Simulation summary

Calculations on the cesium platinum silicide CsPt4Si4 (I422, tetragonal) with r2SCAN yield a volumetric mass density of 10.03 g/cm^3, a formation energy with respect to competing phases of 11 meV/atom, an E_coh per atom of 5.33 eV per atom and a density of states at the Fermi level of 0.14 per eV per atom.

Calculations on the thorium silver phosphide ThAg2P2 (P-3m1, trigonal) with HSE06, on the structure from r2SCAN, of the electrons alone yield a n_HSE06 of 3.674 and a Δn (HSE06) of 0.117.

Calculations on LaAcO2Te (I4mm, tetragonal) with r2SCAN, averaged at 300 K yield a ⟨mh*⟩ of 0.61 m0.

Calculations on the potassium yttrium sulfide KYS2 (R-3m, rhombohedral) with r2SCAN+rVV10 (remark: without LO-TO splitting) yield a highest optical phonon frequency at Γ of 277 cm⁻¹.

With PBE, we obtain for NaGeP (R3m) a volumetric mass density of 3.12 g/cm^3, a formation energy with respect to competing phases of 17 meV/atom and an E_coh per atom of 3.05 eV per atom.

With r2SCAN, we obtain for intermetallic FeIr3 (Cmmm, orthorhombic) a magnetic moment of 0.00 Bohr magnetons per atom.

Calculations on intermetallic La4Th (R-3m, rhombohedral) with r2SCAN yield a volumetric mass density of 7.26 g/cm^3 and an E_coh per atom of 4.32 eV per atom.

Calculations on boron phosphate (Pc, monoclinic) with PBE0 yield a ΔEf of -2.42 eV per atom.

With r2SCAN, we obtain for MgIr2In (Fm-3m) a volumetric mass density of 13.81 g/cm^3, a formation energy with respect to competing phases of 15 meV/atom, an E_coh per atom of 4.92 eV per atom and a density of states at the Fermi level of 0.26 per eV per atom.

With r2SCAN, we obtain for α-gallium fluoride a theoretical smallest direct band-gap energy Eg,dir of 6.24 eV. Experimentally, it has a band gap of 9.8 eV.

With r2SCAN+rVV10, we obtain for Y3Si2C2 (Cmmm) an average volume per atom of 18.6 Å^3/atom.

With r2SCAN, we obtain for Pm3AgSnS7 (P63) (remark: 4f moments left out) a magnetic moment of 0.00 Bohr magnetons per atom.